formula  symmetry  system  functional  remark  result
MgCdSTe  Cm, no. 8  Al_{Cd}, doped with 11.1% aluminum, biaxially strained by -0.5% in the ordered crystal's own (11-20) plane  DFT (PBE)  -  unit cell dimension a 7.495 Å; cell parameter along the b axis 4.355 Å; lattice constant c 7.576 Å; average nearest-neighbor distance at the 4-coordinate dopant site 2.543 Å; lattice volume change on a per-atom basis -0.294 %
ZnIn2Te3Se  Cm, no. 8  -  PBE+D3(BJ)  doubtful  average electron effective mass 0.09 m_e